Computed values

Within r2SCAN+rVV10, Cs3KTh2S6 [C2/m] is found to have a number of electrons in occupied 5p states per Cs atom of 6.0, a barycentre of the filled part of the Cs 5p band referenced to the valence band edge Ev of -7.96 eV, a number of electrons in occupied 3p states per K atom of 6.0, a barycentre of the filled part of the K 3p band referenced to the valence band edge Ev of -12.33 eV, a number of electrons in occupied 6d states per Th atom of 2.2 and a number of electrons in occupied 5f states per Th atom of 0.6. Within r2SCAN, LaMn2Si3 [Cmcm] is found to have a number of electrons in occupied 5d states per La atom of 2.4, a mean energy of the filled lanthanum 5d states measured from the Fermi level of -2.87 eV, a number of electrons in occupied 4f states per La atom of 0.2, a mean energy of the filled lanthanum 4f states measured from the Fermi level of -1.93 eV, a number of electrons in occupied 3d states per Mn atom of 6.0 and a mean energy of the filled manganese 3d states measured from the Fermi level of -2.29 eV. Within r2SCAN, Pb(N3)Br [Pnma] is found to have a number of electrons in occupied 4p states per Br atom of 5.4 and a barycentre of the filled part of the Br 4p band referenced to the valence band edge Ev of -1.78 eV. NiGeP [P21/c] was studied in r2SCAN, where its number of electrons in occupied 3p states per P atom equals 3.6 and its mean energy of the filled phosphorus 3p states measured from the Fermi level equals -4.19 eV. CsCu2MoBr8 [C2/m] was studied in r2SCAN+U+rVV10, where its number of electrons in occupied 5p states per Cs atom equals 6.0, its mean energy of the filled cesium 5p states measured from the Fermi level equals -7.14 eV, its number of electrons in occupied 3d states per Cu atom equals 9.5, its mean energy of the filled copper 3d states measured from the Fermi level equals -2.28 eV, its number of electrons in occupied 4d states per Mo atom equals 4.6 and its mean energy of the filled molybdenum 4d states measured from the Fermi level equals -3.10 eV. Within r2SCAN+rVV10, CsRb2CuO2 [I4/mmm] is found to have a number of electrons in occupied 5p states per Cs atom of 5.9, a barycentre of the filled part of the Cs 5p band referenced to the valence band edge Ev of -10.27 eV, a number of electrons in occupied 4p states per Rb atom of 5.9, a barycentre of the filled part of the Rb 4p band referenced to the valence band edge Ev of -11.41 eV, a number of electrons in occupied 3d states per Cu atom of 9.5 and a barycentre of the filled part of the Cu 3d band referenced to the valence band edge Ev of -1.87 eV. C14H9Cl3N2 [P-1] was studied in r2SCAN+rVV10, where its number of electrons in occupied 3p states per Cl atom equals 5.0 and its barycentre of the filled part of the Cl 3p band referenced to the valence band edge Ev equals -3.48 eV. Within r2SCAN, Sm2Co5B2 [Cmcm] is found to have a number of electrons in occupied 5d states per Sm atom of 2.5, a mean energy of the filled samarium 5d states measured from the Fermi level of -2.42 eV, a number of electrons in occupied 3d states per Co atom of 7.8, a mean energy of the filled cobalt 3d states measured from the Fermi level of -1.96 eV, a number of electrons in occupied 2p states per B atom of 2.6 and a mean energy of the filled boron 2p states measured from the Fermi level of -3.82 eV. Ba4OSe2S [Imma] was studied in r2SCAN+rVV10, where its number of electrons in occupied 3p states per S atom equals 5.4 and its barycentre of the filled part of the S 3p band referenced to the valence band edge Ev equals -1.40 eV. YPt4GaAl2 [R-3m] was studied in r2SCAN, where its number of electrons in occupied 4p states per Ga atom equals 2.2, its mean energy of the filled gallium 4p states measured from the Fermi level equals -5.45 eV, its number of electrons in occupied 3p states per Al atom equals 2.2 and its mean energy of the filled aluminum 3p states measured from the Fermi level equals -4.02 eV. Within r2SCAN+rVV10, CeAgH2Br8 [P-1] is found to have a number of electrons in occupied 4d states per Ag atom of 9.6, a barycentre of the filled part of the Ag 4d band referenced to the valence band edge Ev of -3.32 eV, a number of electrons in occupied 5d states per Ce atom of 2.0, a number of electrons in occupied 4f states per Ce atom of 1.0, a barycentre of the filled part of the Ce 4f band referenced to the valence band edge Ev of -0.96 eV and a number of electrons in occupied 1s states per H atom of 0.5. Within r2SCAN, Zr4MnFe3 [P4/mmm] is found to have a number of electrons in occupied 4d states per Zr atom of 3.2, a mean energy of the filled zirconium 4d states measured from the Fermi level of -2.02 eV, a number of electrons in occupied 3d states per Mn atom of 5.6, a mean energy of the filled manganese 3d states measured from the Fermi level of -2.69 eV, a number of electrons in occupied 3d states per Fe atom of 6.9 and a mean energy of the filled iron 3d states measured from the Fermi level of -1.74 eV. Within r2SCAN, Sr2Pd5Cu5 [Pmmm] is found to have a number of electrons in occupied 4d states per Pd atom of 9.6, a mean energy of the filled palladium 4d states measured from the Fermi level of -2.57 eV, a number of electrons in occupied 3d states per Cu atom of 9.8 and a mean energy of the filled copper 3d states measured from the Fermi level of -2.48 eV. BaCuSbSe3 [Pbam] was studied in r2SCAN+rVV10, where its number of electrons in occupied 5p states per Ba atom equals 6.0, its barycentre of the filled part of the Ba 5p band referenced to the valence band edge Ev equals -12.95 eV, its number of electrons in occupied 3d states per Cu atom equals 9.8, its barycentre of the filled part of the Cu 3d band referenced to the valence band edge Ev equals -1.61 eV, its number of electrons in occupied 5s states per Sb atom equals 1.8 and its barycentre of the filled part of the Sb 5s band referenced to the valence band edge Ev equals -8.99 eV. Within r2SCAN, Ba2Ag3Zn4In [P-4m2] is found to have a number of electrons in occupied 5p states per Ba atom of 6.0, a mean energy of the filled barium 5p states measured from the Fermi level of -13.87 eV, a number of electrons in occupied 4d states per Ag atom of 9.9, a mean energy of the filled silver 4d states measured from the Fermi level of -5.10 eV, a number of electrons in occupied 3d states per Zn atom of 10 and a mean energy of the filled zinc 3d states measured from the Fermi level of -7.49 eV. ordered BaMg0.75Zn0.25 [Pmm2] was studied in r2SCAN, where its number of electrons in occupied 5p states per Ba atom equals 6.0, its mean energy of the filled barium 5p states measured from the Fermi level equals -14.51 eV, its number of electrons in occupied 3d states per Zn atom equals 10 and its mean energy of the filled zinc 3d states measured from the Fermi level equals -7.21 eV. GeH2SI2 [Cmc21] was studied in r2SCAN+rVV10, where its number of electrons in occupied 4s states per Ge atom equals 1.9, its barycentre of the filled part of the Ge 4s band referenced to the valence band edge Ev equals -6.63 eV, its number of electrons in occupied 4p states per Ge atom equals 1.9, its number of electrons in occupied 1s states per H atom equals 0.6, its barycentre of the filled part of the H 1s band referenced to the valence band edge Ev equals -7.13 eV and its number of electrons in occupied 3p states per S atom equals 4.2. Within r2SCAN, Ba3Pd8Ag [R3m] is found to have a number of electrons in occupied 5p states per Ba atom of 5.9, a mean energy of the filled barium 5p states measured from the Fermi level of -13.21 eV, a number of electrons in occupied 4d states per Pd atom of 9.5, a mean energy of the filled palladium 4d states measured from the Fermi level of -2.31 eV, a number of electrons in occupied 4d states per Ag atom of 9.9 and a mean energy of the filled silver 4d states measured from the Fermi level of -4.39 eV. (NH4)3Ga2(PO4)3 [C2/c] was studied in r2SCAN, where its number of electrons in occupied 4p states per Ga atom equals 0.8, its barycentre of the filled part of the Ga 4p band referenced to the valence band edge Ev equals -4.97 eV, its number of electrons in occupied 3p states per P atom equals 1.1, its barycentre of the filled part of the P 3p band referenced to the valence band edge Ev equals -4.81 eV, its number of electrons in occupied 2p states per O atom equals 5.0 and its barycentre of the filled part of the O 2p band referenced to the valence band edge Ev equals -2.57 eV. Zr6NbZn5 [Immm] was studied in r2SCAN, where its number of electrons in occupied 4d states per Zr atom equals 3.4, its mean energy of the filled zirconium 4d states measured from the Fermi level equals -1.48 eV, its number of electrons in occupied 4d states per Nb atom equals 4.6, its mean energy of the filled niobium 4d states measured from the Fermi level equals -1.10 eV, its number of electrons in occupied 3d states per Zn atom equals 9.9 and its mean energy of the filled zinc 3d states measured from the Fermi level equals -7.07 eV. Within r2SCAN, Hf3MoC4 [R-3m] is found to have a number of electrons in occupied 5d states per Hf atom of 2.8, a number of electrons in occupied 4d states per Mo atom of 4.8, a number of electrons in occupied 2p states per C atom of 3.3 and a mean energy of the filled carbon 2p states measured from the Fermi level of -3.68 eV. Within r2SCAN+U, Eu3Mn2CmO8 [Amm2] is found to have a number of electrons in occupied 5d states per Eu atom of 1.0, a mean energy of the filled europium 5d states measured from the Fermi level of -4.25 eV, a number of electrons in occupied 4f states per Eu atom of 6.6, a mean energy of the filled europium 4f states measured from the Fermi level of -0.41 eV, a number of electrons in occupied 3d states per Mn atom of 5.0 and a mean energy of the filled manganese 3d states measured from the Fermi level of -4.46 eV. ZrTaNb2Co2 [Fmm2] was studied in r2SCAN, where its number of electrons in occupied 3d states per Co atom equals 7.9 and its mean energy of the filled cobalt 3d states measured from the Fermi level equals -2.05 eV. CaPdF4 [P21/c] was studied in r2SCAN, where its number of electrons in occupied 4d states per Pd atom equals 8.3, its barycentre of the filled part of the Pd 4d band referenced to the valence band edge Ev equals -1.62 eV, its number of electrons in occupied 2p states per F atom equals 5.7 and its barycentre of the filled part of the F 2p band referenced to the valence band edge Ev equals -3.70 eV. Within r2SCAN, Sc3Au2In [P4/mmm] is found to have a number of electrons in occupied 3d states per Sc atom of 1.9, a mean energy of the filled scandium 3d states measured from the Fermi level of -2.24 eV, a number of electrons in occupied 5d states per Au atom of 9.6, a mean energy of the filled gold 5d states measured from the Fermi level of -5.25 eV, a number of electrons in occupied 5s states per In atom of 1.2 and a mean energy of the filled indium 5s states measured from the Fermi level of -6.05 eV. Ba3RhIn2 [C2/c] was studied in r2SCAN, where its number of electrons in occupied 5p states per Ba atom equals 6.0, its mean energy of the filled barium 5p states measured from the Fermi level equals -14.28 eV, its number of electrons in occupied 4d states per Rh atom equals 8.8, its mean energy of the filled rhodium 4d states measured from the Fermi level equals -2.08 eV, its number of electrons in occupied 5s states per In atom equals 1.4 and its mean energy of the filled indium 5s states measured from the Fermi level equals -5.52 eV. Within r2SCAN+U, Yb2CuOsO6 [C2/m] is found to have a number of electrons in occupied 5d states per Yb atom of 1.0, a mean energy of the filled ytterbium 5d states measured from the Fermi level of -5.37 eV, a number of electrons in occupied 4f states per Yb atom of 13.4, a mean energy of the filled ytterbium 4f states measured from the Fermi level of -1.22 eV, a number of electrons in occupied 3d states per Cu atom of 9.3 and a mean energy of the filled copper 3d states measured from the Fermi level of -4.67 eV. C10H18FNO3 [P21] was studied in r2SCAN+rVV10, where its number of electrons in occupied 2p states per C atom equals 2.8, its barycentre of the filled part of the C 2p band referenced to the valence band edge Ev equals -4.70 eV, its number of electrons in occupied 1s states per H atom equals 0.7, its barycentre of the filled part of the H 1s band referenced to the valence band edge Ev equals -4.69 eV, its number of electrons in occupied 2p states per O atom equals 4.6 and its barycentre of the filled part of the O 2p band referenced to the valence band edge Ev equals -3.40 eV. Within r2SCAN+U, MnP2O7 [P21/c] is found to have a number of electrons in occupied 3d states per Mn atom of 4.7, a barycentre of the filled part of the Mn 3d band referenced to the valence band edge Ev of -4.17 eV, a number of electrons in occupied 3p states per P atom of 1.1, a barycentre of the filled part of the P 3p band referenced to the valence band edge Ev of -5.40 eV, a number of electrons in occupied 2p states per O atom of 5.0 and a barycentre of the filled part of the O 2p band referenced to the valence band edge Ev of -3.02 eV. Within r2SCAN+rVV10, Rb6Br2Cl3F [C2/m] is found to have a number of electrons in occupied 4p states per Rb atom of 6.0, a barycentre of the filled part of the Rb 4p band referenced to the valence band edge Ev of -8.57 eV, a number of electrons in occupied 4p states per Br atom of 5.8, a barycentre of the filled part of the Br 4p band referenced to the valence band edge Ev of -0.32 eV, a number of electrons in occupied 3p states per Cl atom of 5.8 and a barycentre of the filled part of the Cl 3p band referenced to the valence band edge Ev of -0.66 eV. Na2Ag2PuTe4 [C2/m] was studied in r2SCAN+rVV10, where its number of electrons in occupied 4d states per Ag atom equals 9.9, its mean energy of the filled silver 4d states measured from the Fermi level equals -4.23 eV, its number of electrons in occupied 6d states per Pu atom equals 2.5, its number of electrons in occupied 5f states per Pu atom equals 5.3, its mean energy of the filled plutonium 5f states measured from the Fermi level equals -1.14 eV and its number of electrons in occupied 5s states per Te atom equals 1.7. Within r2SCAN, Sr2LaPd4Sn3 [P-4m2] is found to have a number of electrons in occupied 5d states per La atom of 2.3, a mean energy of the filled lanthanum 5d states measured from the Fermi level of -2.39 eV, a number of electrons in occupied 4f states per La atom of 0.2, a mean energy of the filled lanthanum 4f states measured from the Fermi level of -2.32 eV, a number of electrons in occupied 4d states per Pd atom of 9.4 and a mean energy of the filled palladium 4d states measured from the Fermi level of -3.25 eV.